Task: estimate the r2SCAN+rVV10 and r2SCAN result for AgAlSe₂ [P4̄m2].
Answer: maximum longitudinal piezoelectric stress coefficient 0.16 C m⁻², maximum longitudinal piezoelectric strain coefficient 4.0 pC/N, maximum shear piezoelectric coefficient d 8.3 pC/N, unsigned hydrostatic piezo coefficient dh 0.0 pC/N, largest longitudinal piezoelectric voltage constant 54.0 mV m/N and max. thickness-mode k² 0.4 %

Q: What does r2SCAN+rVV10 give for GeTe2 [I-42d]?
A: The a-axis thermal pressure coefficient at 300 K is 0.55 MPa/K, the temperature derivative of thermal pressure in the b direction at 300 K is 0.55 MPa/K and the temperature derivative of thermal pressure in the c direction at 300 K is 0.79 MPa/K.

Task: estimate the r²SCAN result for La₂CuAlS₅ [Cmc2₁] (at a temperature of 300 K).
Answer: frequency at 50% cumulative lattice thermal conductivity for 100 nm grains 68 cm⁻¹ and frequency at 90% cumulative lattice thermal conductivity for 100 nm grains 179 cm⁻¹

Q: What does HSE06 + spin-orbit coupling give for PtS [P4₂/m]?
A: The σ/τ (undoped, 600 K) is 8.7e-05 ×10¹⁸ per Ω m s and the σ/τ (undoped, 900 K) is 0.0081 ×10¹⁸ per Ω m s.